Computed values

At the harmonic transition-state theory on rev-vdW-DF2 level, the reaction SiH2I2* → SiH2I* + I* on Si-terminated IrSi(011) (axes b < a < c) precovered with 4.4 PF3 per nm² (A = 1.57 nm²) (remark: this method missed its lab check on clean surfaces' barriers; an adsorbed state may be short-lived) shows a log10 of the backward rate constant in s⁻¹ (300 °C, per site at unit coverages) of -0.7. According to harmonic transition-state theory on RPBE//rev-vdW-DF2, the elementary step SiHCl3* → SiHCl2* + Cl* on tetragonal WSi2(112) (Si termination) with N(CH3)2 pre-adsorbed at 4.0 per nm² (A = 1.24 nm²) (remark: the barrier may be too low, as DFT didn't follow the whole path) has a log10 of the backward rate constant in s⁻¹ (300 °C, per site at unit coverages) of 8.1 and a log10 of the reaction probability per collision from the gas (300 °C, if the layer doesn't block it) of -16.1. According to harmonic transition-state theory on r²SCAN+rVV10//rev-vdW-DF2, the reaction Cu(Cp)* → Cu(cyclo[CCHCHCHCH])* + H* on Cu(111) (remark: the same calculation in rev-vdW-DF2 missed its lab check on barriers; an adsorbate's ring lies on the surface, and has nearly left its metal) has a log10 of the backward rate constant in s⁻¹ (300 °C, per site at unit coverages) of 5.3. At the harmonic transition-state theory on RPBE//rev-vdW-DF2 level, SiH4(ads) → SiH3(ads) + H(ads) on acetylacetonate-covered Ir(211) (1.6 ligands/nm²) (1.82 nm² cell, acac: acetylacetonate) (remark: a bond is so stretched that an adsorbate may be little more than its pieces; the layer rearranges into a higher form than its reference, and a lower one may exist; an adsorbed state may be short-lived; the layer has a lower arrangement that the search missed; counts from the reactant's rearranged layer; the search may have missed a lower arrangement of the layer; the saddle is mainly another motion than the bond's breaking; further bonds break past the saddle) shows a log10 of the backward rate constant in s⁻¹ (300 °C, per site at unit coverages) of -19.6. According to harmonic transition-state theory on r²SCAN+rVV10//rev-vdW-DF2, the reaction RhCp(CO)2* → Rh(cyclo[CCHCHCHCH])(CO)2* + H* on Al/Rh-terminated RhAl(110) (remark: the same calculation in rev-vdW-DF2 missed its lab check on barriers; an adsorbate's ring lies on the surface, and has nearly left its metal) has a log10 of the backward rate constant in s⁻¹ (300 °C, per site at unit coverages) of 4.3. According to harmonic transition-state theory on rev-vdW-DF2, the formation of 2 OH_ads from H2O2_ads on the Mo(110) surface initially covered with 2.3 × 10¹⁴ Cp per cm² (A = 1.75 nm²) (remark: this method missed its lab check on clean surfaces' barriers; no saddle, as the path falls straight to the products; may be too fast, as any rise to the separated fragments isn't counted; a reactant or product has no intact minimum) has a log10 of the backward rate constant in s⁻¹ (300 °C, per site at unit coverages) of -30.5. According to harmonic transition-state theory on RPBE//rev-vdW-DF2, the reaction Ru(chd)(CO)2* → Ru(chd)(CO)* + CO* on Ru(0001) (chd: 1,3-cyclohexadiene) (remark: an adsorbate's ring lies on the surface, and has nearly left its metal) has a log10 of the backward rate constant in s⁻¹ (300 °C, per site at unit coverages) of 12.2. At the harmonic transition-state theory on optB88-vdW//rev-vdW-DF2 level, the reaction Hf(cyclo[CCHCHCHCH])CpCl2* → HfCpCl2* + cyclo[CCHCHCHCH]* on Si-terminated HfSi(210) (axes b < c < a) (remark: the same calculation in rev-vdW-DF2 missed its lab check on barriers; no saddle was found on the path) shows a log10 of the backward rate constant in s⁻¹ (300 °C, per site at unit coverages) of 2.4. According to harmonic transition-state theory on rev-vdW-DF2, the surface reaction NiCl2(ads) → NiCl(ads) + Cl(ads) on NiSi(111) (Ni/Si termination, Ni precoverage 7.8 nm⁻²) (A = 1.16 nm²) (remark: this method missed its lab check on clean surfaces' barriers; the barrier may be too high, as the path starts above the reactants' lowest state; the saddle has no imaginary mode on a rigid slab) has a log10 of the backward rate constant in s⁻¹ (300 °C, per site at unit coverages) of 8.3 and a log10 of the reaction probability per collision from the gas (300 °C) of 0.0. At the harmonic transition-state theory on optB88-vdW//rev-vdW-DF2 level, the reaction TaH2(NH3)Cp2* → TaH2(NH2)Cp2* + H* on N-terminated ε-TaN(10-11) (remark: the same calculation in rev-vdW-DF2 missed its lab check on barriers; the saddle is mainly another motion than the bond's breaking) shows a log10 of the backward rate constant in s⁻¹ (300 °C, per site at unit coverages) of -10.8. According to harmonic transition-state theory on rev-vdW-DF2, the elementary step Ru(CH3CH(CH2)CH3)Cl(CO)3* + H* → RuCl(CO)3* + CH3CH(CH3)CH3* over RuAl(110) with mixed Al/Ru termination (remark: this method missed its lab check on barriers; a much lower path may exist) has a log10 of the backward rate constant in s⁻¹ (300 °C, per site at unit coverages) of -2.4. At the harmonic transition-state theory on optB88-vdW//rev-vdW-DF2 level, the reaction Si2H6* → 2 SiH3* on Ni-terminated δ-Ni2Si(100) (axes b < a < c) precovered with 13.4 Si per nm² (A = 1.05 nm²) (remark: the same calculation in rev-vdW-DF2 missed its lab check on clean surfaces' barriers; the surface itself rearranges) shows a log10 of the backward rate constant in s⁻¹ (300 °C, per site at unit coverages) of -10.3. At the harmonic transition-state theory on RPBE//rev-vdW-DF2 level, SiH2I2* → SiH2I* + I* over Si-terminated NbSi2(10-12) in the presence of 7.8 CH3O per nm² (A = 1.53 nm²) (remark: the surface itself rearranges; the layer rearranges into a higher form than its reference, and a lower one may exist; an adsorbed state may be short-lived; the saddle has no imaginary mode on a rigid slab) shows a log10 of the backward rate constant in s⁻¹ (300 °C, per site at unit coverages) of -11.9. At the harmonic transition-state theory on optB88-vdW//rev-vdW-DF2 level, NH3* + Cl* → NH2* + HCl* on Al/Cu-terminated η2-CuAl(001) (b < c < a setting) (remark: the same calculation in rev-vdW-DF2 missed its lab check on barriers) shows a log10 of the backward rate constant in s⁻¹ (300 °C, per site at unit coverages) of 8.5. At the harmonic transition-state theory on r²SCAN+rVV10//rev-vdW-DF2 level, Mo(NH3)I3* → MoI3* + NH3* on the Mo/N-terminated β-Mo2N(001) surface (remark: the same calculation in rev-vdW-DF2 missed its lab check on barriers; the program warned about an electronic state; may include the slab's own magnetism; no saddle, as the path falls straight to the products; further bonds break past the saddle) shows a log10 of the backward rate constant in s⁻¹ (300 °C, per site at unit coverages) of 11.2. According to harmonic transition-state theory on r²SCAN+rVV10//rev-vdW-DF2, the conversion of surface-bound Al(CH3)3F and WOF3 into surface-bound Al(CH3)2F and WO(CH3)F3 on W(110) (remark: the same calculation in rev-vdW-DF2 missed its lab check on barriers; a bond is so stretched that an adsorbate may be little more than its pieces; a lower path, on which other bonds change too, may exist; further bonds break past the saddle) has a log10 of the backward rate constant in s⁻¹ (300 °C, per site at unit coverages) of -5.0. At the harmonic transition-state theory on r²SCAN+rVV10//rev-vdW-DF2 level, the elementary step Co(CO)2(NO)* + * → Co(CO)2* + NO* on Co(0001) (remark: the same calculation in rev-vdW-DF2 missed its lab check on barriers) shows a log10 of the backward rate constant in s⁻¹ (300 °C, per site at unit coverages) of 13.1. According to harmonic transition-state theory on rev-vdW-DF2, the reaction TiCp2* → Ti(Cp)* + (Cp)* on Si-terminated TiSi(210) (axes b < c < a) (remark: this method missed its lab check on barriers; DFT didn't follow the whole path) has a log10 of the backward rate constant in s⁻¹ (300 °C, per site at unit coverages) of 4.5. According to harmonic transition-state theory on rev-vdW-DF2, the reaction TiO(CH3CH(CH3)O)3* → Ti(CH3CH(CH3)O)3* + O* on N/Ti-terminated TiN(100) (remark: this method missed its lab check on barriers; a lower minimum than the products' lies just after the saddle) has a log10 of the backward rate constant in s⁻¹ (300 °C, per site at unit coverages) of 6.9. According to harmonic transition-state theory on RPBE//rev-vdW-DF2, MoBr4* + Si* → MoBr3* + SiBr* on Mo3Si(110) (Si termination, precovered with 17.7 Si per nm²) (A = 1.35 nm²) (remark: the surface itself rearranges; an adsorbed state may be short-lived; the barrier may be too high, as the path starts above the reactants' lowest state; the search may have missed a lower arrangement of the layer; a lower path, on which other bonds change too, may exist; the barrier may be too low, as DFT didn't follow the whole path; DFT didn't follow the whole path) has a log10 of the backward rate constant in s⁻¹ (300 °C, per site at unit coverages) of -13.1. At the harmonic transition-state theory on RPBE//rev-vdW-DF2 level, the reaction CoCl2* + Si* → CoCl* + SiCl* on Co/Si-terminated CoSi(100) precovered with 13.7 Si per nm² (A = 1.17 nm²) (remark: the surface itself rearranges; the layer rearranges into a higher form than its reference, and a lower one may exist; the barrier may be too high, as the path starts above the reactants' lowest state; a lower path, on which other bonds change too, may exist; the path may rise further; the barrier may be too low, as DFT didn't follow the whole path; only an estimate, as no saddle converged) shows a log10 of the backward rate constant in s⁻¹ (300 °C, per site at unit coverages) of -5.5. According to harmonic transition-state theory on optB88-vdW//rev-vdW-DF2, the reaction Zr(Cp)* + H* → Zr* + CpH* on Al-terminated D023-ZrAl3(110) (remark: the same calculation in rev-vdW-DF2 missed its lab check on barriers; only an estimate, as no saddle converged) has a log10 of the backward rate constant in s⁻¹ (300 °C, per site at unit coverages) of 2.2. At the harmonic transition-state theory on optB88-vdW//rev-vdW-DF2 level, the reaction Mo((CH3)3CN)(N(CH3)2)2* → Mo((CH3)3CN)(N(CH3)2)* + N(CH3)2* on Si-terminated Mo5Si3(110) (remark: the same calculation in rev-vdW-DF2 missed its lab check on barriers; a ligand is bound by another atom than usual; the barrier may be too low, as DFT didn't follow the whole path) shows a log10 of the backward rate constant in s⁻¹ (300 °C, per site at unit coverages) of 1.7. At the harmonic transition-state theory on RPBE//rev-vdW-DF2 level, the reaction Rh(hfac)(CO)* → Rh(hfac)* + CO* on Rh(100) (hfac: hexafluoroacetylacetonate) (remark: a bond is so stretched that an adsorbate may be little more than its pieces) shows a log10 of the backward rate constant in s⁻¹ (300 °C, per site at unit coverages) of 10.7.